DFT results

crystal	system	functional	remark	result
0.5 ML O(3-fold hollow)/Mo(110)-(2×1)	C atom (in C4H10O3P; bonded to 3 H and C) of reacted BuPO3H2 (split into C4H10O3P (on Mo) and H (on O)), coverage 0.55 per nm²	r2SCAN ΔSCF on r2SCAN+rVV10 geometries	its lab check passed, but had no case like this; other products may be lower; the hole is probably overscreened in this small cell	core-level C 1s binding energy (from the Fermi level, calibrated to one measured line) 284.99 eV
bare NiSi(010), in the setting Pnma, whose b is the shortest axis	C atom (bonded to 3 H and N; C-N 1.48 Å; one of 2 alike) of intact adsorbed Ta(NMe2)5, coverage 0.44 per nm²	RPBE ΔSCF on r2SCAN+rVV10 geometries	its lab check passed, but had no case like this; the thin slab distorts; the surface is metastable, as it has a lower form; at best metastable, as a reacted form is lower	core-level C 1s binding energy (from the Fermi level, calibrated to one measured line) 285.58 eV
α-cristobalite SiO2(101) with 4.9 single silanols per nm²	C atom (bonded to 3 C) of intact adsorbed Sc(MeCp)3, coverage 0.61 per nm²	HSE06 ΔSCF on r2SCAN+rVV10 geometries	its lab check passed, but had no case like this; partly dissociated, with a bond stretched by over 18%	core-level C 1s binding energy (from the vacuum level of the adsorbate-free surface, calibrated to one measured line) 288.67 eV
bare, unpassivated (110) In₀.₅Ga₀.₅As	C atom (bonded to O, and to Ga of the surface) of intact adsorbed CO, coverage 0.69 per nm²	r2SCAN ΔSCF on r2SCAN+rVV10 geometries	its lab check passed, but had no case like this; the alloy is an ordered stand-in; less sure, as electrons probably drifted into a level that the hole pulls down	core-level C 1s binding energy (from the vacuum level of the adsorbate-free surface, calibrated to one measured line) 292.14 eV
Si(100)-(2×1), with one Cl on each dimer atom	C atom (in C2H2; bonded to H and C, and to Si of the surface) of reacted C2H2 (turned into C2H2Cl (with Cl from the slab, on Si)), coverage 0.85 per nm²	HSE06 ΔSCF on r2SCAN+rVV10 geometries	other products may be lower	core-level C 1s binding energy (from the vacuum level of the adsorbate-free surface, calibrated to one measured line) 289.24 eV
bare (111)-oriented platinum surface	C atom (bonded to H and 2 C, and to Pt of the surface; one of 3 alike) of intact adsorbed pyridine, coverage 0.94 per nm²	RPBE ΔSCF on r2SCAN+rVV10 geometries	its lab check passed, but had no case like this	core-level C 1s binding energy (from the Fermi level, calibrated to one measured line) 284.35 eV
H-covered Ru(0001) (θ = 1 ML, fcc sites)	C atom (in a molecule with no bond to the surface; bonded to H and 2 C; one of 5 alike) of intact adsorbed benzaldehyde, coverage 0.99 per nm²	r2SCAN ΔSCF on r2SCAN+rVV10 geometries	its lab check passed, but had no case like this; a charge-transfer final state, so the main line may lie higher	core-level C 1s binding energy (from the Fermi level, calibrated to one measured line) 284.06 eV
bare, unpassivated (100) TiN	C atom (in C2H5; bonded to 3 H and C) of the adsorbed product of the step ZnEt2 → ZnEt* + Et*, coverage 0.86 per nm²	RPBE ΔSCF on r2SCAN+rVV10 geometries	its lab check passed, but had no case like this; the product may have lower forms	core-level C 1s binding energy (from the Fermi level, calibrated to one measured line) 284.94 eV
bare α-Al2O3(0001)	C atom (bonded to 3 H and C) of intact adsorbed HNEtMe, coverage 0.73 per nm²	HSE06 ΔSCF on r2SCAN+rVV10 geometries	-	core-level C 1s binding energy (from the vacuum level of the adsorbate-free surface, calibrated to one measured line) 290.35 eV
bare hexagonal La₂O₃(0001) surface	C atom (in C5H7O2; bonded to H and 2 C) of reacted acetylacetone (enol) (split into C5H7O2 (on La) and H (on O)), coverage 0.83 per nm²	HSE06 ΔSCF on r2SCAN+rVV10 geometries	its lab check passed, but had no case like this; other products may be lower; a little less sure, as it converged slowly	core-level C 1s binding energy (from the vacuum level of the adsorbate-free surface, calibrated to one measured line) 289.08 eV
bare, unpassivated (110) InP	C atom (bonded to 3 H and Si; one of 2 alike) of intact adsorbed SiMe2(NMe2)2, coverage 0.68 per nm²	PBEsol ΔSCF on r2SCAN+rVV10 geometries	its lab check passed, but had no case like this	core-level C 1s binding energy (from the vacuum level of the adsorbate-free surface, calibrated to one measured line) 289.48 eV
bare Cu2O(111)	C atom (bonded to 3 H and C) of intact adsorbed EtSH, coverage 0.81 per nm²	r2SCAN ΔSCF on r2SCAN+rVV10 geometries	its lab check passed, but had no case like this; another termination may be more stable; the surface is metastable, as it has a lower form	core-level C 1s binding energy (from the vacuum level of the adsorbate-free surface, calibrated to one measured line) 290.46 eV
clean monoclinic ZrO₂(1̄11) surface	C atom (bonded to O and W; one of 5 alike) of intact adsorbed W(CO)6, coverage 0.75 per nm²	HSE06 ΔSCF on r2SCAN+rVV10 geometries	its lab check passed, but had no case like this	core-level C 1s binding energy (from the vacuum level of the adsorbate-free surface, calibrated to one measured line) 291.76 eV
bare Cu(100)	C atom (bonded to 3 H and N; one of 6 alike) of intact adsorbed HfCp(NMe2)3, coverage 0.99 per nm²	PBEsol ΔSCF on r2SCAN+rVV10 geometries	its lab check passed, but had no case like this	core-level C 1s binding energy (from the Fermi level, calibrated to one measured line) 285.65 eV
hydroxylated bixbyite In2O3(111), with 3.4 bridging OH per nm²	C atom (in C5H7O2; bonded to 3 H and C; one of 2 alike) of reacted acetylacetone (enol) (split into C5H7O2 (on In) and H (on O)), coverage 0.56 per nm²	HSE06 ΔSCF on r2SCAN+rVV10 geometries	other products may be lower	core-level C 1s binding energy (from the vacuum level of the adsorbate-free surface, calibrated to one measured line) 289.45 eV
bare anatase TiO2(101)	C atom (bonded to 3 H and C; one of 2 alike) of intact adsorbed iPrOH, coverage 0.86 per nm²	HSE06 ΔSCF on r2SCAN+rVV10 geometries	-	core-level C 1s binding energy (from the vacuum level of the adsorbate-free surface, calibrated to one measured line) 290.36 eV
bare (0001)-oriented cobalt surface	C atom (in C2H5; bonded to 3 H and C, and to Co of the surface) of the adsorbed product of the step ZnEt* → Zn* + Et* (earlier: ZnEt2 dissociates at its bond to Et), coverage 1.19 per nm²	PBEsol ΔSCF on r2SCAN+rVV10 geometries	its lab check passed, but had no case like this; the product may have lower forms	core-level C 1s binding energy (from the Fermi level, calibrated to one measured line) 284.76 eV
distorted cubic TaN(100) without adsorbates	C atom (bonded to H, 2 C and Mg; one of 4 alike) of intact adsorbed MgCp2, coverage 0.65 per nm²	PBEsol ΔSCF on r2SCAN+rVV10 geometries	its lab check passed, but had no case like this; the thin slab distorts; the surface is metastable, as it has a lower form; partly dissociated, with a bond stretched by over 18%; the slab is probably too thin, so it may be 0.4 eV off	core-level C 1s binding energy (from the Fermi level, calibrated to one measured line) 285.17 eV
bare AlN(10-10)	C atom (bonded to O and 2 C) of intact adsorbed hexafluoroacetylacetone (enol), coverage 1.08 per nm²	r2SCAN ΔSCF on r2SCAN+rVV10 geometries	its lab check passed, but had no case like this; at best metastable, as a reacted form is lower; less sure, as electrons probably drifted into a level that the hole pulls down	core-level C 1s binding energy (from the vacuum level of the adsorbate-free surface, calibrated to one measured line) 291.81 eV
bare monoclinic HfO2(001)	C atom (bonded to 2 H and C, and to Hf of the surface) of intact adsorbed C2H4, coverage 0.95 per nm²	r2SCAN ΔSCF on r2SCAN+rVV10 geometries	its lab check passed, but had no case like this; the surface is metastable, as it has a lower form; a bond of the surface opens	core-level C 1s binding energy (from the vacuum level of the adsorbate-free surface, calibrated to one measured line) 288.71 eV
fluorinated wurtzite ZnO(101̄0) slab, 11.9 F per nm²	C atom (bonded to H, O and 2 C) of intact adsorbed iPrOH, coverage 0.75 per nm²	HSE06 ΔSCF on r2SCAN+rVV10 geometries	its lab check passed, but had no case like this; the surface is metastable, as it has a lower form; a bond of the surface opens	core-level C 1s binding energy (from the vacuum level of the adsorbate-free surface, calibrated to one measured line) 293.43 eV
bare W(110)	C atom (bonded to 2 H, O and C; one of 4 alike) of intact adsorbed Si(OEt)4, coverage 0.88 per nm²	RPBE ΔSCF on r2SCAN+rVV10 geometries	its lab check passed, but had no case like this; partly dissociated, with a bond stretched by over 18%; at best metastable, as a reacted form is lower	core-level C 1s binding energy (from the Fermi level, calibrated to one measured line) 286.50 eV
bare, unpassivated amorphous InGaZnO₄	C atom (in a molecule with no bond to the surface; bonded to 3 H and Si; C-Si 1.90 Å) of intact adsorbed SiMe4, coverage 0.86 per nm²	r2SCAN ΔSCF on r2SCAN+rVV10 geometries	its lab check passed, but had no case like this; one small patch, and a learned potential made the glass	core-level C 1s binding energy (from the vacuum level of the adsorbate-free surface, calibrated to one measured line) 290.27 eV
pristine β-Si₃N₄(101̄0)	C atom (in CH3Al; bonded to 3 H and Al) of reacted AlMe3 (split into CH3Al (on N) and 2 × CH3 (on Si)), coverage 0.76 per nm²	r2SCAN ΔSCF on r2SCAN+rVV10 geometries	its lab check passed, but had no case like this; other products may be lower	core-level C 1s binding energy (from the vacuum level of the adsorbate-free surface, calibrated to one measured line) 289.77 eV